Simulation summary

[DFT-HSE06] ScAlPAs (Cc): ⟨dNN⟩ (Sc site, 4-fold coordination) = 2.606 Å
[HSE12s] Y-In-Al compound YIn2Al (P4/mmm): softest optical mode frequency at q = 0 (negative if unstable) = 94.52 cm^-1
[DFT-HSE06] HfTi3Ru2Pt2Sb4 (C2): calculated Eg = 1.56 eV
[DFT-PBEsol] Ti-Nb-Ni-Pd compound Ti6Nb3NiPd2 (Cmmm), shear strain of +3.38% between the [100] and [001] directions (remark: without LO-TO splitting): maximum zone-center phonon frequency (no LO-TO splitting) = 272 cm^-1
[DFT-r2SCAN] calcium tin lead selenide Ca3SnPb2Se6 (C2/m): formation energy from the elements = -1.45 eV atom⁻¹
[HSE12+SOC] titanium tungsten nitride TiW2N3 (P63mc): calculated Eg = 0.00 eV
[SevenNet-0 (machine-learned potential)] Ag-Cu-Pd-Sn compound Ag3CuPd2Sn2 (Amm2): formation energy from the elements = -0.18 eV atom⁻¹
[DFT-HSE06] barium zirconium lead oxide Ba3Zr2PbO9 (P-3m1), -0.75% equibiaxial strain in (0001): calculated Eg = 4.52 eV
[DFT-PBEsol] Ir-Al compound Ir2Al3 (I4/mmm): calculated Eg = 0.00 eV
[rVV10] Sn2Cd3SeTe4 (R-3m), fixed Sn2Ge3SeTe4 cell: average nearest-neighbor distance ⟨dNN⟩ = 3.088 Å, ⟨dNN⟩ (Cd site, 3-fold coordination) = 3.081 Å
[DFT-r2SCAN] InAl2P3 (Imm2), at 2 GPa: mean atomic volume = 21.5 Å^3/atom
[TM] gallium aluminum antimonide Ga5Al3Sb8 (Amm2) (remark: doubtful: it includes the strain energy of another functional's geometry): formation energy from the elements = -0.06 eV atom⁻¹
[DFT-r2SCAN] Ti3NbSi8 (Cm): average distance between Nb and its 10 nearest neighbours = 2.689 Å, average distance between Ti and its 10 nearest neighbours = 2.661 Å
[DFT-HSE06] BaPt3Cu2 (P6/mmm): bulk modulus K = 129 GPa
[DFT (LDA)] SnSi7 (Pmm2): mean atomic volume = 21.1 Å^3/atom
[optB88-vdW] Ge2BiInTe5 (Cm) (remark: doubtful: it includes the strain energy of another functional's geometry): formation energy from the elements = -0.13 eV atom⁻¹
[DFT-PBEsol] yttrium molybdenum oxide Y6MoO12 (R-3), uniaxial [11-20] strain of +3%: mean atomic volume = 13.4 Å^3/atom
[DFT-r2SCAN] Ni-Rh compound NiRh2 (I4/mmm), fixed IrRh2 cell: average nearest-neighbor distance ⟨dNN⟩ = 2.665 Å, ⟨dNN⟩ (Ni site, 12-fold coordination) = 2.676 Å
[vdW-DF2] CuAgGe4P6 (Cm): mean atomic volume = 22.7 Å^3/atom
[DFT-r2SCAN] Zn7S3Te4 (Imm2): formation energy from the elements = -0.69 eV atom⁻¹
[DFT-r2SCAN] Ti-W-Pt-Al compound TiWPtAl3 (Amm2): a = 4.194 Å, cell parameter along the b axis = 3.641 Å, c lattice constant = 11.82 Å, D_calc = 9.342 g/cm^3, average nearest-neighbor distance ⟨dNN⟩ = 2.631 Å
[r2SCAN+D3(BJ)] I8Br3Cl (P1) (remark: doubtful): electron effective mass = 1.87 m_e
[DFT-PBEsol] zinc cadmium telluride ZnCdTe2 (Pmn21): highest Γ-point phonon frequency of the simulation cell = 182.6 cm^-1, E_mix (ref. ZnTe and CdTe, both P42/mnm) = 9.641 meV atom⁻¹
[DFT-HSE06] Au-In-Pd compound Au4In7Pd (P-43m): mean atomic volume = 23.0 Å^3/atom
[vdW-DF-cx] BN (Fmm2) (remark: doubtful: it includes the strain energy of another functional's geometry): energy difference ΔE with respect to the P63/mmc phase = 1.91 meV atom⁻¹
[DFT-r2SCAN] hafnium niobium carbide HfNb2C2 (Immm): mean density of states in a window of roughly ±0.2 eV centred on EF = 0.286 states/eV per atom
[DFT-HSE06] nickel metasilicate (NiSiO3) (R-3), uniaxial [0001] strain of -1.5%: a = 4.716 Å, c lattice constant = 13.42 Å, D_calc = 5.195 g/cm^3, average nearest-neighbor distance ⟨dNN⟩ = 1.805 Å, shortest Si nearest-neighbour distance = 1.757 Å, maximum first-shell bond length around silicon = 1.816 Å
[SCAN] CuPd2Sn (Fm-3m) (remark: doubtful: it includes the strain energy of another functional's geometry): formation energy from the elements = -0.37 eV atom⁻¹
[DFT-PBEsol] CaZnAsF (P4/nmm) (remark: doubtful): static k value = 20.0
[DFT-r2SCAN] cesium hydrosulfide (CsHS) (P21/m), +1% equibiaxial strain in (010): static k value = 6.6
[DFT-r2SCAN] TiNbPd4 (Pmmm): bulk resistivity at room temperature = 22.1 μΩ-cm
[DFT-r2SCAN] Na2Li4AcScP4 (C2/m): mean atomic volume = 18.4 Å^3/atom